WC predicts that the (100) surface of Co2PdSi2 in P4/mbm (6.6 Å film) has a mean density of states in a window of roughly ±0.2 eV centred on EF of 0.716 states/eV per atom, a spin polarization near the Fermi level of -12.47 % and a maximum spin magnetic moment on a single atom of 0.795 μ_B.
optB88-vdW gives the AsSr (11-20) surface in #187 (slab thickness = 14.4 Å) (remark: doubtful) a mean density of states in a window of roughly ±0.2 eV centred on EF of 0.222 states/eV per atom.
r2SCAN+rVV10 predicts that the CrIr5V4 (101) surface in #123 (slab thickness = 10.7 Å) has a mean density of states in a window of roughly ±0.2 eV centred on EF of 0.901 states/eV per atom.
DFT-r2SCAN gives V4WRu in P4/mmm a mean density of states in a window of roughly ±0.2 eV centred on EF of 0.582 states/eV per atom.